Simulation summary

amorphous InGaZnO_x (In/Ga/Zn molar ratio 4/1/1), Ga atom (with a share of the trapped electrons; neighbours O at 1.88, 1.89 and 1.90 Å; nearest metal In at 2.73 Å; 1.61 Å from the defect) at an O vacancy (charge 0; the missing O was bonded to 2 In and 1 Ga; nearest metals Ga at 1.6 Å, In at 1.8 Å, In at 2.5 Å, In at 3.3 Å and In at 3.5 Å) / r²SCAN (remark: a learned potential made the glass) / increase in s-electron count within the atomic sphere relative to the same atom without the defect 0.08
amorphous In-Ga-Zn oxide (In:Ga:Zn = 4:2:3), In atom (with a share of the trapped electrons; neighbours O at 2.10, 2.13, 2.16 and 2.24 Å; nearest metal In at 2.83 Å; 2.65 Å from the defect) at interstitial H (charge -1; as a hydroxyl; nearest metals Zn at 2.4 Å, In at 2.7 Å, In at 2.8 Å, In at 2.8 Å and Ga at 3.4 Å) / r²SCAN (remark: a learned potential made the glass; it may ionize in a larger cell; metals trap two of the electrons, and in HSE06 such forms are almost never as stable as charge +1; includes a lasting rearrangement of the glass) / increase in s-electron count within the atomic sphere relative to the same atom without the defect 0.08